{"formula": "alpha2-AlTi3", "xc": "HSE06", "calculated band gap [eV]": 0.00, "measured": "band gap = 0 eV (metallic, no gap)"}
{"formula": "Sn3Pt12Sc", "sg": "P4/mmm", "case": "neutral platinum monovacancy (site 5 of 5), relative to the pure elements, supercell of 32 atoms", "xc": "PBEsol", "formation energy [eV]": 0.72}
{"formula": "Ga2Co2Y", "sg": "I4/mmm", "xc": "MACE-MPA-0 (machine-learned potential)", "formation energy [eV per atom]": -0.43}
{"formula": "ZrTiCu", "sg": "I4mm", "case": "(100) surface, 9.2 Å film", "xc": "r2SCAN-L", "remark": "doubtful: it includes the strain energy of another functional's geometry", "surface energy [J/m²]": 2.00}